hydroxylated α-cristobalite SiO2(101) (single silanols, 4.9 OH/nm²), reaction O-H* + GeH4 → O-GeH3* + H2 (first ligand exchange), simulation box cross-sectional area: 1.63 nm2 by transition-state theory on RPBE//r²SCAN+rVV10 (remark: r2SCAN+rVV10 missed its lab check on barriers) -> log10 of the pseudo-first-order rate constant (s⁻¹) for reaction of a free site with the gas at 1 Torr and 100 °C -26.3, log10 of the pseudo-first-order rate constant (s⁻¹) for reaction of a free site with the gas at 1 Torr and 200 °C -20.1, log10 of the pseudo-first-order rate constant (s⁻¹) for reaction of a free site with the gas at 1 Torr and 300 °C -16.1, log10 of the pseudo-first-order rate constant (s⁻¹) for reaction of a free site with the gas at 1 Torr and 400 °C -13.3
Si(110) surface with each topmost Si atom bonded to one H atom, etch step (*Si)(*SiH)2Si(CH3) + HCl(g) → (*Si)(*SiH)SiCl(CH3) + *SiH2 (HCl breaking the Si-Si chain bond), simulation box with 1.25 nm² in-plane area by transition-state theory on RPBE//r²SCAN+rVV10 (remark: r2SCAN+rVV10 missed its lab check on barriers) -> log₁₀[r(1 Torr, 25 °C)/s⁻¹] for reaction from the gas phase (r per free site) -32.7, log₁₀[r(1 Torr, 250 °C)/s⁻¹] for reaction from the gas phase (r per free site) -17.5, log₁₀[r(1 Torr, 600 °C)/s⁻¹] for reaction from the gas phase (r per free site) -9.3
Ge(111), with one F on each top Ge atom, etch step (*Ge)3GeF + H2O(g) → (*Ge)2GeF(OH) + *GeH (H2O breaking the Ge-Ge back bond), 1.25 nm² cell by transition-state theory on rev-vdW-DF2//r²SCAN+rVV10 (remark: r2SCAN+rVV10 missed its lab check on barriers) -> log10 of the rate of passing over the activation barrier in s⁻¹ per available site, gas reactant at 1 Torr, 25 °C -19.9, log10 of the rate of passing over the activation barrier in s⁻¹ per available site, gas reactant at 1 Torr, 250 °C -10.5, log10 of the rate of passing over the activation barrier in s⁻¹ per available site, gas reactant at 1 Torr, 600 °C -5.4, log10 of the rate coefficient in s⁻¹ for crossing the activation barrier from the adsorbed state, 25 °C -16.5, log10 of the rate coefficient in s⁻¹ for crossing the activation barrier from the adsorbed state, 250 °C -4.3, log10 of the rate coefficient in s⁻¹ for crossing the activation barrier from the adsorbed state, 600 °C 2.2